Calculated properties

1. Hf₀.₅Zr₀.₅O₂ in the tetragonal P42/nmc phase with 6.25% tin substitution on the cation sublattice, coherent with the (111) plane of the polar phase at -2% biaxial strain, in its own most stable orientation, one SQS supercell (Hf₁₅Zr₁₅Sn₂O₆₄): r2SCAN+rVV10 (remark: not checked against measurements; the tetragonal cell is distorted, and is tetragonal only on average) shortest lattice parameter of the pseudocubic cell 5.102 Å, intermediate pseudo-cubic cell parameter 5.105 Å, longest pseudocubic lattice constant 5.272 Å